Calculated properties

AlH2Cl on the Al/Cu-terminated η2-CuAl(001) surface, with a the longest and b the shortest cell axis by rev-vdW-DF2 (remark: this method missed its lab check) => adsorption energy E_ads (negative = bound) -2.10 eV, ΔE_f (vs. Al(s), HCl(g), H2(g)) -2.28 eV
HfC [Fm-3m], gallium diffusion via vacancies, substituting for Hf, as a complex with a vacant Hf site by DFT (r2SCAN) (remark: this method missed its lab check; a lower resting form isn't counted; a lower path may be missing) => diffusion activation energy at constant vacancy concentration 2.98 eV
bixbyite In2O3, cadmium atom occupying an indium lattice site (CdIn), charge 0, spin 1/2, on the In site with 6 O at a mean 2.19 Å, about C2 symmetry, nucleus: In with 6 O at 2.14 to 2.23 Å, 4.33 Å from the atom with the most spin, mean of 2 alike by PBEsol on HSE06 geometries (remark: the sign means little, as η is near 1) => e²Qq/h of ¹¹⁵In 121 MHz
Mo2C [Pbcn], migration of the niobium interstitial, cell edges ordered a < c < b by PBEsol on r2SCAN geometries (remark: not checked against measurements) => migration barrier E_m (∥ [20-1]) 1.42 eV, migration barrier in all three dimensions 1.54 eV, highest saddle-point energy along the Nb diffusion path relative to bulk Nb 6.54 eV, true interstitial energy above the ground-state configuration on a host lattice site 0.60 eV, migration barrier for purely interstitial diffusion, without occupying a host lattice site 0.95 eV
Cl-covered monoclinic HfO2(-111), 9.2 Cl atoms/nm², reaction Hf* + 4 Cl* + 3 CH3SH(g) → Hf vacancy + HfCl(SCH3)3(g) + 3 HCl(g) at a top Hf atom (originally bonded to 4 O and 3 Cl), 1.31 nm^2 surface supercell by r2SCAN+rVV10 (remark: this method missed its lab check on which materials etch; includes the strain of a crowded layer; may include a rearrangement of the surface) => ΔE_overall per atom removed 3.55 eV
Mo(CH2CHCH2)Cp(CO)2 adsorbed on Mo(321) precovered with 6.6 CO per nm², cell cross-section 1.67 nm^2 by RPBE//rev-vdW-DF2 (remark: the same calculation in rev-vdW-DF2 missed its lab check on clean surfaces; an adsorbate's ring lies on the surface, and has nearly left its metal; an adsorbed state may be short-lived) => adsorption energy penalty vs. the clean surface (positive = weaker binding) 1.81 eV
MgZn3Se4 [P-43m], arsenic atom occupying a selenium lattice site (AsSe), atomically ordered alloy by hybrid DFT (HSE06) (remark: not checked against measurements) => FWHM at 300 K of the luminescence from electron capture by a centre of charge 0 0.40 eV
an O vacancy with 2 N in place of 2 O beside it near the interface of amorphous SiO2 on amorphous InGaZnO4, 1.6 Å into the amorphous SiO2 from interface 1 by hybrid DFT (HSE06) (remark: one site in one model; this method missed its lab check) => isotropic 14N hyperfine parameter at the most spin-polarized atom in charge state +3 36.0 MHz
gaseous RuO, name: ruthenium monoxide by G0W0@ωB97X-D3(BJ)//ωB97X-D3(BJ) (remark: not checked against measurements) => binding energy of occupied level 7, counted from the highest, with levels of like energy grouped 12.0 eV, binding energy of occupied level 8, counted from the highest, with levels of like energy grouped 13.4 eV, binding energy of occupied level 9, counted from the highest, with levels of like energy grouped 13.6 eV, binding energy of occupied level 10, counted from the highest, with levels of like energy grouped 26.2 eV, binding energy of occupied level 11, counted from the highest, with levels of like energy grouped 28.0 eV
hydroxylated β-Ga2O3(010), with 5.8 terminal OH and 5.8 bridging OH per nm², C atom (in C2H6GaO3; bonded to 3 H and Ga) of the adsorbed product of the step O-GaMe2* + O3 → O-GaMe(OOOMe)* (earlier: GaMe3 binds at O-H and loses Me as CH4), coverage 0.73 per nm² by r2SCAN+rVV10 (remark: the product may have lower forms) => length of the C–H bond 1.09 Å, length of the C–Ga bond 1.94 Å, perpendicular height above the outermost heavy atom of the adsorbate-free substrate 1.6 Å
amorphous indium gallium zinc oxide with an atomic ratio of In:Ga:Zn = 1:2:1, O atom (bonded to 1 In and 2 Ga; 3.02 Å from the defect) at interstitial H (charge -1; as H on metal; nearest metals Ga at 1.6 Å, In at 2.1 Å, Zn at 2.9 Å, Zn at 3.4 Å and Zn at 3.4 Å) by DFT (r2SCAN) (remark: such values missed their lab check; a learned potential made the glass; usually not the lowest form at this charge; includes a lasting rearrangement of the glass) => ¹⁷O quadrupolar coupling constant C_Q 3.67 MHz, asymmetry parameter η of the electric field gradient tensor 0.74
V_O + 2F defect close to the Si4O5N2/Si(001) interface, 0.6 Å from interface 1 on the amorphous Si4O5N2 side by HISS (remark: one site in one model; its depth differs with its charge; not checked against measurements) => E_B (positive = exothermic binding) from 2 atomic F, same charge 0 on both sides of the reaction 11.69 eV, energy released on binding 2 free F atoms, E_F = E_VBM of Si 11.69 eV, binding energy relative to 2 free F atoms (positive if bound), Fermi level at mid-gap of Si 11.69 eV, binding energy relative to 2 free F atoms (positive if bound), Fermi level at the CBM of Si 11.69 eV
wurtzite GaN [P63mc], Ru on Ga's site, charge -1, spin 2, about Cs symmetry, nucleus: N with 3 Ga at 1.89 to 1.91 Å and 1 Ru at 2.16 Å, 2.16 Å from the atom with the most spin by r2SCAN on HSE06 geometries (remark: the ground state is unsure; in a test radical the isotropic part was over 25% off the all-electron value) => ¹⁴N isotropic hyperfine coupling constant 6.95 MHz, ¹⁴N anisotropic hyperfine constant b (A∥ = a + 2b) 0.93 MHz
sapphire (Al2O3), interstitial platinum atom (Pt_i), overall spin moment 0 μB when the defect charge is 0, 1 μB when it is -1, metastable arrangement when it is 0 by DFT (r2SCAN) (remark: one charge is never the lowest (negative U)) => configuration-coordinate difference ΔQ between the q = 0 and q = -1 equilibrium geometries 7.77 amu^½ Å, largest atomic displacement between the 0 and -1 charge states 0.61 Å
the reaction Rh(CH2CHCH2)(CO)2* → Rh(CO)2* + CH2CHCH2* on Al/Rh-terminated RhAl(110) precovered with 15.8 Rh per nm², 1.01 nm² cell by optB88-vdW//rev-vdW-DF2 (remark: the same calculation in rev-vdW-DF2 missed its lab check on clean surfaces' barriers; the saddle is mainly another motion than the bond's breaking) => E_TS − E(gas-phase reactant) -2.33 eV
amorphous indium-gallium oxide (1:2 In:Ga), O atom (bonded to 2 In and 1 Ga; to 3 In and 1 Ga without the defect; 3.82 Å from the defect) at interstitial H (charge -1; as H on metal; nearest metals Ga at 1.8 Å, In at 2.0 Å, In at 2.7 Å, Ga at 3.2 Å and In at 3.4 Å) by HSE06 on r2SCAN geometries (remark: such values missed their lab check; a learned potential made the glass; usually not the lowest form at this charge) => ¹⁷O quadrupolar coupling constant C_Q 4.11 MHz
amorphous InGaZnO4 with 6.9 OH per nm², band of the rock of CH3 bonded to C (mixed with the C-C stretch of CH3 bonded to C; the highest in wavenumber of 3 such; one mode per cell) at the reacting site before the step O-H* + O-SiH2(NHtBu)* → (O)2SiH2* + tBuNH2 (earlier: SiH2(NHtBu)2 binds at O-H and loses NHtBu as tBuNH2), 1.2 nm² cell by DFT (PBEsol) (remark: such values missed their lab check in r2SCAN+rVV10; one small patch, and a learned potential made the glass) => band position (harmonic approximation) 1181 cm⁻¹
amorphous gallium-zinc oxide (1:2 Ga:Zn), Ga atom (bonded to 4 O; 3.81 Å from the defect) at an O vacancy (charge +2; the missing O was bonded to 1 Ga and 3 Zn; nearest metals Zn at 2.5 Å, Zn at 2.7 Å, Zn at 2.8 Å, Zn at 2.9 Å and Ga at 3.0 Å) by LAK on r2SCAN geometries (remark: such values missed their lab check; a learned potential made the glass; includes a lasting rearrangement of the glass; the sign means little, as η is near 1) => ⁷¹Ga quadrupole coupling C_Q (eQV_zz/h) 11.2 MHz
gaseous V(O)Et3, name: triethyloxovanadium by binary-encounter-Bethe (BEB) theory on G0W0 levels//ωB97X-D3(BJ) (remark: not checked against measurements) => total electron-impact ionization cross section at 70 eV 24.0 Å², total electron-impact ionization cross section at 100 eV 23.5 Å², total electron-impact ionization cross section at 200 eV 18.9 Å², total electron-impact ionization cross section at 500 eV 11.2 Å², total electron-impact ionization cross section at 1000 eV 6.79 Å²
non-crystalline Al2SiO5, reaction Si-O + HCl → Si-Cl + H-O of one molecule with one Si-O bond, one bond chosen as representative, 1.61 Å long, coordination 4 O at the attacked Si and 2 Si at the leaving O, angle at that O 144° by r2SCAN+rVV10 (remark: this method missed its lab check on reaction energies; a learned potential made the glass; other bonds change too; the search is unsure in glasses with a metal; includes a lasting rearrangement of the glass) => ΔG_rxn (25 °C, each gas at 1 bar) 2.57 eV, ΔG_rxn (400 °C, each gas at 1 bar) 3.17 eV, ΔG_rxn (900 °C, each gas at 1 bar) 3.93 eV
hydrogen adatom on Si-terminated CoSi2(111) bearing 6.1 preadsorbed Si atoms per square nanometre, cell cross-section 1.49 nm^2 by r2SCAN+rVV10//rev-vdW-DF2 (remark: the same calculation in rev-vdW-DF2 missed its lab check on clean surfaces; the surface itself rearranges) => ΔE_form, H2(g) reference -0.81 eV
RhCp adsorbed on Si-terminated MnP-type RhSi(011) (axes b < a < c) precovered with 15.2 Si per nm², cell cross-section 1.58 nm^2 by rev-vdW-DF2 => minimum bond length from adsorbed-species rhodium to surface silicon 2.28 Å, maximum Rh–C bond distance in the adsorbate 2.31 Å, max. C-C bond length (adsorbate) 1.44 Å
hafnon (HfSiO4), lanthanum–lanthanum defect pair (LaHf–LaHf), charge 0, spin 1, about C1 symmetry, nucleus: O with 1 Si at 1.60 Å, 1 Hf at 2.11 Å and 1 La at 2.52 Å, 7.0 Å from the atom with the most spin by PBEsol on HSE06 geometries (remark: the defect's images may have set the spin's place) => a_iso(¹⁷O) -2.54 MHz, anisotropic part b of the ¹⁷O hyperfine interaction (A∥ = a_iso + 2b) -10.8 MHz, ¹⁷O C_Q 3.11 MHz, N↑ − N↓ in the atom's Voronoi cell 0.136 electrons
the reaction RuCp2* → Ru(cyclo[CCHCHCHCH])(Cp)* + H* on Al-terminated RuAl(100) precovered with 3.1 CH3CH(CH2)CH3 per nm², 1.61 nm² cell by harmonic transition-state theory on r2SCAN+rVV10//rev-vdW-DF2 (remark: the same calculation in rev-vdW-DF2 missed its lab check on clean surfaces' barriers; the saddle has no imaginary mode on a rigid slab; may be too fast, as any rise to the separated fragments isn't counted) => log10 of the forward rate coefficient in s⁻¹ at 200 °C -0.6, log10 of the forward rate coefficient in s⁻¹ at 300 °C 1.6, log10 of the forward rate coefficient in s⁻¹ at 400 °C 3.2, log10 of the reactive uptake coefficient at 300 °C, excluding site blocking by the layer -9.4
alpha-quartz GeO2 [P3121], F on O's site next to Hf on Ge's site, in its lowest form at each charge by DD-r2SCAN (remark: not checked against measurements) => relaxation volume (charge state +1, electron reservoir at the VBM) 11.2 Å³, relaxation volume of the defect with charge +1, electron chemical potential at the CBM 18.8 Å³, change in formation energy per unit tensile biaxial strain in the (001) plane for charge state +1 with the Fermi level at the valence band maximum -35 meV/%, strain derivative of the defect formation energy for uniaxial stress along [100] (tensile strain positive), charge state +1, E_F at the VBM, minimum over defect orientations -37 meV/%, max. dE_f/dε over orientations (uniaxial stress ∥ [100], tensile ε > 0, q = +1, E_F = E_VBM) 34 meV/%
hydroxyl-terminated wurtzite ZnO(0001) with bridging OH at a surface density of 5.6 nm⁻², C atom (in C3H7O; bonded to H, O and 2 C) of reacted iPrOH (split into C3H7O (on Zn) and H (on O)), surface concentration Γ = 0.92 nm⁻² by r2SCAN+rVV10 (remark: the slab has an unscreened polarization field; other products may be lower) => length of the C–H bond 1.10 Å, length of the C–O bond 1.41 Å, minimum C–C bond length 1.52 Å, longest C–C bond 1.53 Å, perpendicular height above the outermost heavy atom of the adsorbate-free substrate 1.7 Å
CrF3(01-12) at its fivefold site, top Cr atom (originally bonded to 5 F) carrying 3 acac (the surface has 3 F fewer), 1.27 nm² cell by r2SCAN+rVV10 (remark: a state may be metastable; crowded by its periodic images) => Bader charge of the Cr atom 2.00 e, Σq_Bader over the ligands -1.53 e, outward displacement of the Cr atom 1.99 Å, minimum bond length of the Cr atom to the surface 1.97 Å, CN of Cr to the surface (remaining bonds, excluding ligands) 3
amorphous indium-zinc oxide (2:1 In:Zn), O atom (neighbours In at 2.11 Å (which has 4 O), In at 2.18 Å (6 O), In at 2.19 Å (5 O), In at 2.23 Å (5 O); 2.67 Å from the defect) at an O vacancy holding one H (charge -1; as H on metal; the missing O was bonded to 3 In; nearest metals In at 1.7 Å, In at 1.9 Å, In at 2.2 Å, In at 3.3 Å and In at 3.7 Å) by r2SCAN ΔSCF (remark: not checked against measurements; a learned potential made the glass; it may ionize in a larger cell; metals trap two of the electrons, and in HSE06 such forms are almost never as stable as charge +1; without the cell's charged background, about 0.2 eV higher per unit of positive charge) => oxygen 1s core-level binding energy minus its mean value in the film without defects 0.15 eV
reaction Si2H6* → 2 SiH3* on Ni/Si-terminated NiSi(111) precovered with 1.9 (Cp) per nm², cell cross-section 1.54 nm^2 by rev-vdW-DF2 (remark: this method missed its lab check on clean surfaces' barriers; only an estimate, as no saddle converged; it binds differently on the clean surface; the clean surface's cell may differ in width) => ΔE_TS relative to the clean surface (gas-phase reference for both) -0.02 eV
(OH + H)/Si(100)-(2×1) (one pair per dimer, all OH on one side of the row), S atom (in O2S; bonded to 2 O) of reacted SO2 (inserted into a surface Si-Si bond), surface concentration Γ = 0.85 nm⁻² by PBEsol ΔSCF on r2SCAN+rVV10 geometries (remark: its lab check passed, but had no case like this; the surface is metastable, as it has a lower form; other products may be lower; less sure, as electrons probably drifted into a level that the hole pulls down) => S 2p3/2 binding energy (referenced to the vacuum level of the adsorbate-free surface, calibrated to one measured line) 169.22 eV
amorphous indium-gallium oxide (2:1 In:Ga), In atom (bonded to 5 O; 3.91 Å from the defect) at an O vacancy with one H 4.4 Å away (charge +1; as H on metal; the missing O was bonded to 1 In and 2 Ga; the metals nearest to the vacant site are Ga at 2.1 Å, Ga at 2.5 Å, In at 2.7 Å, In at 3.1 Å and Ga at 3.2 Å) by DFT (r2SCAN) (remark: such values missed their lab check, which had only other elements; a learned potential made the glass) => nuclear quadrupole interaction constant C_Q(¹¹⁵In) 213 MHz, asymmetry parameter η of the electric field gradient tensor 0.77
Al2O3 on In3GaZn2O8 (both amorphous), O atom (bonded to 3 Al at 1.77 to 1.81 Å; 2.7 Å from the defect's centre; 1.1 Å into the amorphous Al2O3 from the interface) at an O vacancy (charge +2; 1.1 Å into the amorphous In3GaZn2O8 from the interface) in a stack by HSE06 ΔSCF (remark: atoms' shifts narrowly missed their lab check; one small model of the interface; includes a wider rearrangement of the stack) => defect-induced shift in the O 1s binding energy of the same atom 0.89 eV